Simulation summary

formula  case  method  remark  result
α-cristobalite SiO2(101) with 4.9 single silanols per nm²  surface O atom (bonded to Si, and to La of the adsorbate; level with the adsorbate-free surface's top heavy atom) beside the adsorbed product of the step O-La(C5H5)2* + O3 → O-La(C5H5)(C5H5O3)* (earlier: LaCp3 binds at O-H and loses Cp as CpH), coverage 0.61 per nm²  r2SCAN+rVV10  the product may have lower forms  oxygen–silicon bond length 1.58 Å; oxygen–lanthanum bond distance to the adsorbate 2.23 Å
free-standing HfO2 slab (parent phase: monoclinic P21/c, orientation: (-101), cation layers: 8)  4 H2O(ads) per side per cell, cell area 35 Å²  r2SCAN+rVV10  the same calculation in HSE06 missed its lab check; some molecules are loosely bound and turn easily; sensitive to the arrangement of H; the k-mesh can miss a band edge  ionisation energy I from bulk E_v (mean of top and bottom faces) 6.95 eV